Computed values

formula & space group & case & functional & remark & result \\
\hline
palladium monosilicide (PdSi) & Pnma & free-standing 0.61 nm thick (001) film, atomic layers: 8, termination: Si on Pd (both faces), unrelaxed first interlayer spacing: 0.73 Å, temperature: 300 K, current direction: [100] & PBEsol on rescaled r2SCAN geometries & not checked against measurements & G$_{ball}$/W (ΔE$_F$ = -0.2 eV) 3.16 G₀/nm; G$_{ball}$/W (ΔE$_F$ = -0.1 eV) 2.83 G₀/nm; G$_{ball}$/W (ΔE$_F$ = +0.1 eV) 3.80 G₀/nm; G$_{ball}$/W (ΔE$_F$ = +0.2 eV) 3.74 G₀/nm \\
bare Ni(111) surface & - & ordered monolayer of C6H6O (R-OH → RO* + ½ H2, R = phenyl), molecules packed at 4.81 per nm², 2 to a cell & rev-vdW-DF2 & not checked against measurements; uncertain by about 0.2 μB & Δμ$_{spin}$ of the ferromagnetic slab (coated − uncoated) 0.3 μB per molecule \\
hafnium nitride (HfN) & Fm-3m & (111) surface, 15.7 Å slab model cleaved between layers separated by 1.31 Å to expose nitrogen and hafnium on opposite faces, atomic positions optimized in the 1×1 cell & DFT (r2SCAN) & r2SCAN probably overstates the clean faces' magnetism & workfunction (on the side cut with N outermost) 6.30 eV; workfunction (on the side cut with Hf outermost) 4.52 eV \\
niobium carbide (NbC) & Fm-3m & N$_{i}$ migration, p(N$_2$) = 1 bar, dilute-solution approximation, compound formation neglected & r2SCAN+rVV10 + harmonic transition-state theory on rescaled r2SCAN geometries and vibrations & not checked against measurements; the defect's cell may have distorted, which slightly raises its energy; the barrier differs much at the rougher settings that chose the path & log₁₀ of the permeability Φ (atoms m⁻¹ s⁻¹) at 100 °C -43.9; log₁₀ of the permeability Φ (atoms m⁻¹ s⁻¹) at 400 °C -16.2; log₁₀ of the permeability Φ (atoms m⁻¹ s⁻¹) at 800 °C -3.3 \\
amorphous In-Ga-Zn-O (In:Ga:Zn = 5:1:3) & - & O atom (bonded to 1 In, 1 Ga and 1 Zn; 3.28 Å from the defect) at an O vacancy holding one H (charge -1; as H on metal; the missing O was bonded to 2 In, 1 Ga and 1 Zn; nearest metals Ga at 1.8 Å, In at 2.1 Å, In at 2.2 Å, Zn at 2.2 Å and In at 3.5 Å) & LAK on r2SCAN geometries & such values missed their lab check; a learned potential made the glass; it may ionize in a larger cell; metals trap two of the electrons, and in HSE06 such forms are almost never as stable as charge +1 & electric quadrupole coupling constant C_Q of the O-17 nucleus 4.27 MHz \\
second transition state in the aqueous cleavage of the Si-O bond of Si(OH)3-OPO(OH)2 (a cluster model of phosphosilicate glass) by HF with H3PO4 & - & 3 further explicit waters, etchant at 1 mol/L, its parts already together, associative path; at this point: Si-O breaks & B3LYP-D4/C-PCM & - & Si–O distance to the leaving group 2.195 Å; imaginary-mode frequency ν$_i$ (magnitude) 139 cm⁻¹ \\
hydroxylated hexagonal La$_2$O$_3$(0001) surface with 10.0 OH/nm² & - & band of the O-H stretch of weakly hydrogen-bonded OH bonded to three La (the lower in wavenumber of 2 such; one mode per cell) at the reacting site before the step O-H* + HfCl4 → O-HfCl3* + HCl, cell area 1.2 nm² & DFT (PBEsol) & not checked against measurements; one of several forms of this termination; rough, from few k-points & per-cell infrared absorption intensity summed over x and y in the surface plane 60 km/mol \\
6-coordinate surface site on α-AlF$_3$(01-12) & - & reaction Al* + 3 F* + 2 Sn(acac)2(g) → Al vacancy + AlF(acac)2(g) + 2 SnF(acac)(g) at a top Al atom (originally bonded to 6 F), 1.92 nm² surface cell & ωB97M-V//r2SCAN+rVV10 & r2SCAN+rVV10 missed its lab check on which materials etch & overall ΔE per removed atom 4.05 eV \\
am-Ga$_2$O$_3$ & - & O atom (bonded to 3 Ga; 3.63 Å from the defect) at an O vacancy holding one H (charge +1; as H on metal; the missing O was bonded to 3 Ga; nearest metals Ga at 1.9 Å, Ga at 2.1 Å, Ga at 2.1 Å, Ga at 3.0 Å and Ga at 3.2 Å) & LAK on r2SCAN geometries & such values missed their lab check; a learned potential made the glass & electric quadrupole coupling constant C_Q of the O-17 nucleus 4.83 MHz \\
zinc-blende GaP & F-43m & Mg on Ga's site next to Mg on Ga's site, charge -1, spin 1/2, about C2v symmetry, nucleus: P with 4 Ga at 2.35 to 2.37 Å, 3.76 Å from the atom with the most spin, mean of 4 alike & DD-PBE0 on HSE06 geometries & probably depends on the cell's size & N↑ − N↓ in the atom's Voronoi cell 0.023 electrons \\
aqueous Si–N bond cleavage in Si(NHSiH$_3$)$_2$(NH$_2$)-NH$_2$ (Si3N4 cluster model) by H2O with the assistance of NH$_3$ & - & associative pathway, 3 additional explicit waters, etchant concentration 1 mol/L & PBE0-D3(BJ)/SMD//B3LYP-D4 & this method missed its lab check; the change with temperature is unreliable; ωB97M-V's Si-N barriers are far below those from measured etch rates & log10 of the per-bond transition state theory rate in s⁻¹ at 80 °C in 1 M etchant 1.8 \\
Si(100)-2×1 with the dangling bond of every dimer atom saturated by one Cl & - & etch step (*Si)2(*SiCl)SnCl → the surface without it + SnCl2(g) (SnCl2 leaving, with its neighbour's Cl; Sn in place of the reacting Si atom), 1.18 nm² surface cell & RPBE//r2SCAN+rVV10 & r2SCAN+rVV10 missed its lab check on desorption; for the first to leave a perfect terrace; other bonds change too & reaction energy (products separated) 2.81 eV; desorption energy E$_{des}$ of the volatile product -0.51 eV \\
initially clean Ge(100)-p(2×2) with buckled dimers after adsorption of 6.3 HCl molecules per nm² & - & reaction HCl(g) → HCl(surface, split or whole), 1.28 nm² surface cell & RPBE//r2SCAN+rVV10 & r2SCAN+rVV10 missed its lab check on metals; a rebuilt layer, which a real surface needn't reach & coverage-averaged reaction energy, 0 → this coverage -0.66 eV; mean energy of reaction for raising the coverage from 4.7 per nm² to this value -0.23 eV \\
IGZO (InGaZnO$_4$) & P2/m & Al-on-Zn substitution next to an In vacancy, ordered-cation cell, In site, coordination number 6 (O), d$_{avg}$ = 2.19 Å, M = 1 μB (q = -1), M = 0 μB (q = -2) & HISS & this method missed its lab check & transition level ε(2-/-) measured from the VBM 1.87 eV; transition level ε(2-/-) measured down from the CBM 2.17 eV \\
regular Hf atom (as a self-trapping site) near the interface of HfO2/SiO2 on Si(001) (model 2) & - & 5.0 Å into the amorphous HfO2 from interface 2, the first interface of SiO2 with HfO2, at a site bonded to 6 O, Fermi level at the VBM of Si & HISS & one site in one model; not checked against measurements & charge-state 0 formation energy measured from the as-built neutral site 0.00 eV \\
the reactant complex of the gas-phase insertion RhH(CO)4 + SiHCl → Rh(SiH2Cl)(CO)4 & - & singlet & ωB97X-D3(BJ) & - & entropy with respect to the infinitely separated reactants (298 K, 1 bar) -156.2 J/(mol K); Hirshfeld partial charge summed over the first reactant's atoms 0.36 e \\
bare (101) surface of anatase TiO$_2$ & - & surface Ti atom (bonded to 5 O, and to F of the adsorbate; 0.7 Å below the adsorbate-free surface's top heavy atom) beside intact adsorbed XeF2, coverage 0.86 × 10¹⁴ cm⁻² & r2SCAN ΔSCF on r2SCAN+rVV10 geometries & its lab check passed, but had no case like this; its calibration, in a metal, may not carry over; at best metastable, as a reacted form is lower; less sure for a transition metal in a compound & Ti 2p3/2 core ionization energy (relative to the vacuum level of the surface with no adsorbate, calibrated using one experimental peak) 463.47 eV \\
bare monoclinic ZrO2(-111) & - & Si atom (bonded to H and 3 N, and to O of the surface) of intact adsorbed SiH(NMe2)3, coverage 0.75 per nm² & HSE06 ΔSCF on r2SCAN+rVV10 geometries & its lab check passed, but had no case like this & Si 2p3/2 core ionization energy (relative to the vacuum level of the surface with no adsorbate, calibrated using one experimental peak) 106.02 eV \\
tetragonal (P42/nmc) ZrO2 with Mg on 3.12% of the cation sites, compensating vacancies on 1.56% of the O sites and uncompensated vacancies on 1.56% of the O sites & - & stress-free, one quasi-random Zr31MgO62 cell & r2SCAN+rVV10 & - & average Bader charge of Mg 1.77 e; average Bader charge of Zr 2.65 e; average Bader charge of O -1.36 e \\
hydroxylated α-Al2O3(0001), with 15.3 bridging OH per nm² & - & reaction O-H* + O-AlEt2* → (O)2AlEt* + C2H6 (later ligand exchange; following O-H* + AlEt3 → O-AlEt2* + C2H6; the grafted Al is bonded to one O and one OH of the surface), 1.37 nm² cell & HSE06-D3(BJ)//r2SCAN+rVV10 & not checked against measurements & overall reaction energy to separated products, best site found -1.60 eV \\
amorphous In-Zn-O with In:Zn = 2:1 & - & O atom (bonded to 2 In and 2 Zn at 1.97 to 2.18 Å), melt-quench model no. 8, without defects & r2SCAN with semicore states & such values missed their lab check; a learned potential made the glass & electric quadrupole coupling constant C_Q of the O-17 nucleus 1.57 MHz \\
amorphous In-Ga oxide (In:Ga = 1:2) & - & O atom (bonded to 1 In and 2 Ga; 3.06 Å from the defect) at interstitial H (charge -1; as H on metal; nearest metals Ga at 1.8 Å, In at 2.1 Å, In at 2.4 Å, In at 3.3 Å and Ga at 3.5 Å) & DFT (r2SCAN) & such values missed their lab check; a learned potential made the glass; usually not the lowest form at this charge; includes a lasting rearrangement of the glass & electric quadrupole coupling constant C_Q of the O-17 nucleus 5.30 MHz; asymmetry parameter of the nuclear quadrupole interaction 0.13 \\
a single Co adatom on Cu(111) under 3% of biaxial compression & - & - & transition-state theory on r2SCAN+rVV10 & not checked against measurements; only a scale, as the barrier is under 3 kT & rate constant k$_{hop}$(25 °C) per path, easiest direction 1.3e+12 s⁻¹; rate constant k$_{hop}$(100 °C) per path, easiest direction 1.4e+12 s⁻¹; rate constant k$_{hop}$(250 °C) per path, easiest direction 1.6e+12 s⁻¹; rate constant k$_{hop}$(400 °C) per path, easiest direction 1.7e+12 s⁻¹ \\
bond-breaking step MoO$_2$I$_2$* → MoOI$_2$* + oxygen adatom on molybdenum (110) with a preadsorbed NH density of 10.7 nm⁻² & - & surface cell area 1.12 nm² & harmonic transition-state theory on optB88-vdW//rev-vdW-DF2 & the same calculation in rev-vdW-DF2 missed its lab check on clean surfaces' barriers; the layer rearranges into a higher form than its reference, and a lower one may exist; the saddle has no imaginary mode on a rigid slab; may be too fast, as any rise to the separated fragments isn't counted & base-10 logarithm of the forward reaction rate constant in s⁻¹ at 200 °C 8.9; base-10 logarithm of the forward reaction rate constant in s⁻¹ at 300 °C 9.4; base-10 logarithm of the forward reaction rate constant in s⁻¹ at 400 °C 9.8 \\